Computed values

Q: What does AM05 give for Si on the B site in B2Ba2MgO6 [R-3m] (Si doping level: 25%)?
A: The cell spin magnetic moment is 1 μB and the maximum site-projected spin moment is 0.066 μB.

Q: What does PBEsol give for Ge on the Bi site in bismuth indate (BiInO3) [R3c] (1 out of 8)?
A: The substitution energy E_sub is 1.02 eV.

Task: estimate the LDA result for the (110) surface plane of CoGe2Ir [Fm-3m] (8.5 Å thin film) (remark: doubtful: it includes the strain energy of another functional's geometry).
Answer: surface formation energy 0.90 J/m2

Task: estimate the r2SCAN result for Sb on the As site in AsAuC2Ta4 [P-6m2] (1 out of 4).
Answer: substitution energy E_sub 1.85 eV